DFT results

Q: What does r2SCAN meta-GGA give for tetragonal NbV2Si (niobium vanadium silicide) (P4_2/mmc)?
A: The volume per atom is 14.2 Å^3/atom.

Q: What does derived from HSE06, and from the study of doping limits (r²SCAN, against HSE06's band edges) give for monoclinic LiAlSiC2 (P2_1/c)?
A: The width of the Fermi-level window between the doping limits is 0.91 eV.

Q: What does r2SCAN meta-GGA give for the δ′-strontium metasilicate(001) surface?
A: The valence band maximum below the vacuum level is 6.19 eV.

Task: estimate the r2SCAN meta-GGA result for orthorhombic La2YTaO5Se2 (Cmcm).
Answer: elastic shear modulus 45 GPa and Young's modulus E 119 GPa

Task: estimate the r2SCAN meta-GGA result for Ti3Re2C4 (R-3m).
Answer: density ρ 9.74 g/cm^3, energy relative to competing phases 70 meV/atom, energy of cohesion 7.23 eV atom⁻¹ and total density of states (TDOS) at EF 0.26 per eV per atom

Q: What does r2SCAN meta-GGA give for triclinic CuFe6Cr2Te6 (copper iron chromium telluride) (P-1)?
A: The elastic shear modulus is 20 GPa and the Young's modulus E is 53 GPa.

Q: What does HSE06 hybrid DFT give for Ba5Ag2(TeO6)(PO4)2 (R-3m)?
A: The calculated bandgap energy is 3.47 eV.

Q: What does r2SCAN meta-GGA give for monoclinic LiCaLaWO6 (P2_1)?
A: The volume per atom is 13.8 Å^3/atom.

Task: estimate the r2SCAN meta-GGA result for tetragonal CaBeGe (calcium beryllium germanide) (P4/nmm).
Answer: total magnetic moment per atom 0.00 μB/atom

Q: What does r2SCAN meta-GGA give for ZrTiNi2 (Amm2)?
A: The total magnetic moment per atom is 0.00 μB/atom.

Q: What does r2SCAN meta-GGA give for rhombohedral Li-Y-Mg compound LiY6Mg22 (R3m)?
A: The volume per atom is 24.7 Å^3/atom.

Q: What does RPBE give for monoclinic Ni4B3 (nickel boride) (C2/c) (remark: +2.03 eV on another face)?
A: The C adsorption energy (RPBE) is 2.49 eV.

Q: What does r²SCAN+rVV10 give for orthorhombic zinc antimony nitride (Zn2SbN3) (Imm2)?
A: The total magnetic moment per atom is 0.00 μB/atom.

Q: What does r2SCAN meta-GGA give for the hexagonal Ti3Mo2SiC4(0001) surface (P6_3/mmc)?
A: The electron work function is 4.89 eV.

Q: What does derived from HSE06, and from the study of self-trapping (r²SCAN, with the carrier's self-interaction removed), with any spin-orbit correction give for triclinic Na3CuAl4O8 (sodium copper aluminum oxide) (P1)?
A: The calculated Eg (incl. any SOC shift) − STH level depth is 1.23 eV.

Task: estimate the HSE06 hybrid DFT result for tetragonal SrPdS2 (strontium palladium sulfide) (I4_1/amd).
Answer: calculated Eg (direct) 2.34 eV

Q: What does r2SCAN meta-GGA give for Ni5Pt10CuZn3Al (Pm)?
A: The elastic shear modulus is 83 GPa and the Young's modulus E is 221 GPa.

Task: estimate the r2SCAN meta-GGA result for monoclinic CuTiSe2 (copper titanium selenide) (P2_1/m).
Answer: heat of formation -0.85 eV atom⁻¹

Q: What does HSE06 hybrid DFT give for monoclinic scandium orthotantalate (ScTaO4) (P2_1/c)?
A: The calculated Eg (direct) is 4.21 eV and the calculated band-gap energy (incl. SOC) is 4.21 eV.

Q: What does HSE06 hybrid DFT give for rhombohedral Ca8Ga12O25(O2) (R3m)?
A: The calculated bandgap energy is 4.46 eV.

Task: estimate the r²SCAN+U result for monoclinic Sr9YV6O26 (strontium yttrium vanadium oxide) (Pm) (remark: the magnetic order is undecided).
Answer: total magnetic moment per atom 0.02 μB/atom

Q: What does r²SCAN+rVV10 give for Ca4PdO5 (I4/m)?
A: The incompressibility is 130 GPa.

Task: estimate the r²SCAN+rVV10 result for Ba3TaF11 (Fmmm).
Answer: total magnetic moment per atom 0.00 μB/atom

Task: estimate the r2SCAN meta-GGA result for monoclinic Zn2Al2Se5 (zinc aluminum selenide) (C2).
Answer: total magnetic moment per atom 0.00 μB/atom